With r2SCAN+rVV10, we obtain for a gain peak (mostly the scissor of CH2 bonded to two C; the higher in wavenumber of 2 such) in the infrared difference spectrum (after less before, reacting groups only, field normal to the surface, 20 cm-1 line width) of the step O-H* + Ir(EtCp)(cod) → O-Ir(cod)* + EtCpH (cod = 1,5-cyclooctadiene) on α-cristobalite SiO₂(101) surface with 4.9 single silanol groups per nm² (1.6 nm² cell) (remark: not checked against measurements; the product may have lower forms) an infrared intensity gained (per cell, as that of one line of the same height) of 4.4 km/mol.